First-principles data

r2SCAN with HSE06 band edges predicts that the crystalline Tc$_{3}$Ta/amorphous alumina interface, with 7 interfacial O atoms per nm² (remark: a learned potential made the glass; doubtful) has a p-type SBH of 3.577 eV.
DFT-r2SCAN predicts that amorphous Ga0.6Dy0.4O1.5 on GaN (remark: a learned potential made the glass) has an insulator density of 6.424 g/cm^3 and a high-frequency dielectric constant of the insulator of 3.509.
HSE06 + spin-orbit coupling predicts that Hg0.125Zn0.875Se0.5625Te0.4375/ZnSe0.5Te0.5 on InP(001) has a conduction-band edge of ZnSe$_{0.5}$Te$_{0.5}$ above that of Hg$_{0.125}$Zn$_{0.875}$Se$_{0.5625}$Te$_{0.4375}$ of 0.385 eV, a valence-band edge of Hg$_{0.125}$Zn$_{0.875}$Se$_{0.5625}$Te$_{0.4375}$ above that of ZnSe$_{0.5}$Te$_{0.5}$ of -0.005 eV, a theoretical band gap of Hg$_{0.125}$Zn$_{0.875}$Se$_{0.5625}$Te$_{0.4375}$ of 1.558 eV and a theoretical band gap of ZnSe$_{0.5}$Te$_{0.5}$ of 1.938 eV.
DFT-r2SCAN predicts that B in place of Si at the interface of NiSi2(110) on Si(110) (1.59×10¹⁴ per cm²) (remark: a nearly equal site gives another shift; the reference site may not be converged; an idealized interface; this method failed its lab check) has a segregation energy from bulk Si of -0.63 eV, an E(solute at interface) − E(solute in bulk NiSi$_{2}$) of -1.18 eV and an energy to move the dopant from the silicon interior to the NiSi$_{2}$ interior of 0.55 eV.